Calculated properties

Crystal & Space group & Case & Method & Remark & Result \\
\hline
La2CoPtC & P4/mmm & on the lattice of La2CoAuC & HSE06 & doubtful & elastic constant C44 15.29 GPa; Poisson's ratio (Hill average) 0.289; longitudinal speed of sound in a polycrystal 3.307 km/s; transverse speed of sound in a polycrystal 1.800 km/s; elastic Debye temperature 217.3 K \\
Ba3Mg2Cu2As4 & P-3m1 & - & r2SCAN & - & hole mass (harmonic mean over directions) 0.169 m_e; median energy of the optical transitions 3.527 eV \\